Compound; Space group; System; Method; Remark; E_vac − E_CBM [eV]
orthorhombic Tl2S2Te; Cmc2_1, No. 36; (1 1 0) surface, 5.9 Å film; HSE06; -; 2.63
In3Al2PAs4; Imm2; (100) surface, 4.1 Å film; N12-SX; -; 3.19
RbLiCl2; P4/nmm; (100) surface, 7.1 Å film; v2-sregTM; -; 1.44
tetragonal Ag3AsS4 (silver thioarsenate); I-42m, No. 121; (1 0 0) surface, 11.3 Å film; LDA; -; 4.93
rhombohedral NaCd4As3; R-3m, No. 166; (11-20) surface, 8.9 Å film; HSE06; -; 4.13
orthorhombic K2Ag2GeS4; Fddd, No. 70; (0 0 1) surface, 15.5 Å film; LDA; -; 3.36
monoclinic ordered MoSe0.5Te1.5; C2/m, No. 12; atomically thin sheet, 1 layer; HSE12; doubtful; 3.52
tetragonal PbFI; P4/nmm, No. 129; atomically thin sheet, 2 layers; LDA; -; 4.71
HgZn2S3; -; (11-20) film, about 8 Å thick (on the ordered crystal's own axes), with Se for the outermost S; PBEsol+D3(BJ); -; 4.19
monoclinic K2PbSSe; P2_1/m, No. 11; (0 1 0) surface, 10.8 Å film; HISS; -; 2.28
cubic RbK2P; Fm-3m, No. 225; (1 1 0) surface, 16.8 Å film; PBEsol; -; 2.06
tetragonal Cu2CdSiS4; I-42m, No. 121; (1 0 0) surface, 13.5 Å film; WC; -; 5.06
orthorhombic BaZnO2 (barium zincate); Pna2_1, No. 33; (1 0 0) surface, 6.3 Å film; LDA; -; 1.61
SnGeTe2; Cm; (010) surface, 4.3 Å film; HSE06; -; 3.77
monoclinic In4NP2As; Cm, No. 8; (0 1 0) surface, 10.1 Å film; PBEsol; -; 4.54
orthorhombic Na4TlI5; Immm, No. 71; (0 0 1) surface, 11.5 Å film; r²SCAN; -; 1.93
monoclinic ordered Si0.5Ge0.5; C2, No. 5; (1 0 0) surface, 12.3 Å film, hydrogen-capped; optB86b-vdW; -; 3.71
Bi2Sb4S3Te6; Cm; sheet, 1 layer; HLE16; doubtful; 5.44
orthorhombic ordered MgS0.5Se0.5; Pmmn, No. 59; (0 1 0) surface, 5.3 Å film; optB86b-vdW; -; 2.99
orthorhombic GaO (gallium monoxide); Immm, No. 71; (1 0 0) surface, 9.8 Å film; r2SCAN+rVV10; -; 3.63
Cd5ZnSe6; P31m; (10-10) surface, 6.4 Å film; HSE06; -; 3.69
monoclinic SrAgBiSe3; P2_1/m, No. 11; (0 1 0) surface, 4.2 Å film; HLE17; -; 4.13
Sn2PtS5Se; -; neutral S vacancy (site 3 of 5) in a sheet, 27-atom cell; r²SCAN; doubtful; 4.67
monoclinic ordered PbSe0.5Te0.5; P2/m, No. 10; (1 1 0) surface, 7.7 Å film; HSE12; -; 3.82